CuSn3O4 (space group P4mm), lithium substituting for copper, on 1 of 4 sublattice sites | LDA | average DOS within approximately ±0.4 eV of the Fermi level: 0.196 states/eV per atom
SnGe2O6 (space group C2/c), (001) slab, t_film = 5.3 Å | LAK (remark: doubtful: it includes the strain energy of another functional's geometry) | specific surface energy: 1.50 J/m2
A15 Ti3Ir | LAK (remark: doubtful: the average over energy may be far from the value at the Fermi level itself, and can even change the other way) | average DOS within approximately ±0.4 eV of the Fermi level: 1.146 states/eV per atom
Cd2HgZn2S5 (space group R3m), (11-20) slab, t_film = 4.0 Å | PBEsol | specific surface energy: 0.30 J/m2
Ge7Si3 (space group Cm), neutral Si vacancy (site 3 of 3), 30-atom cell, Si-rich | SCAN (remark: doubtful: it includes the strain energy of another functional's geometry) | ΔE_f: 3.09 eV
TiPtS4 (space group P-3m1), neutral Pt vacancy, 24-atom cell, from the pure elements | SCAN (remark: doubtful: it includes the strain energy of another functional's geometry) | ΔE_f: 4.61 eV
CuPt-ordered GaP0.5As0.5, (11-20) slab, t_film = 6.0 Å | PBE | average nearest-neighbor distance ⟨d_NN⟩: 2.394 Å | slab thickness between the outermost nuclei: 4.564 Å | shortest interatomic distance: 2.345 Å
MgZnHF3 (space group Cmcm) | PBE (remark: doubtful: it includes the strain energy of another functional's geometry) | ΔE_f: -2.25 eV atom⁻¹